DFT results

InSnVBr6 (P312) by r2SCAN50 → computed largest energy gap near the Fermi level 2.600 eV, maximum atom-resolved spin moment 2.652 Bohr magnetons
K2SCl4Br2 (I4/m) by MS1 (remark: doubtful: it includes the strain energy of another functional's geometry) → formation energy from the elements -0.94 eV per atom
Rb2ThPbS4 (P2/m), Sr dopant on a Pb site, 1 in 4 by MS-B86bl (remark: doubtful: it includes the strain energy of another functional's geometry) → substitutional energy -3.45 eV
Pd2Al (I4/mmm), (101)-oriented surface, 14.1 Å film by DFT-LDA → workfunction 4.76 eV
YScIn2N4 (P21/m) by GGA-PBEsol → bulk modulus B 181 GPa
Zr2AgIn (P4/mmm), neutral O interstitial, 32-atom cell by r2SCAN meta-GGA → N(E) within ~0.4 eV of EF 0.723 states/eV per atom
PtSbSe (P3m1), As dopant on a Sb site, 1 in 9 by PET-OMAD-S (machine-learned potential) → substitutional energy 0.29 eV
RbNbCl6 (R-3), (11-20)-oriented surface, 9.4 Å film by MS0 → CBM depth below vacuum 5.05 eV
HgBi2 (P-3m1), (10-11)-oriented surface, 9.4 Å film by GGA-PBEsol → N(E) within ~0.2 eV of EF 0.260 states/eV per atom
TiCo8 (I4/mmm), neutral Ti-on-Co antisite (next to 10 Co and 2 Ti), 27-atom cell, Ti-rich by r2SCAN+rVV10 (remark: doubtful: it includes the strain energy of another functional's geometry) → formation enthalpy -0.13 eV
Pd5InGe (P4/mmm), neutral vacant Ge site, 28-atom cell by r2SCAN-L → N(E) within ~0.4 eV of EF 0.514 states/eV per atom
Zr3SnN (Cmcm), P substituting for N, 1 in 6 by WC → N(E) within ~0.4 eV of EF 0.522 states/eV per atom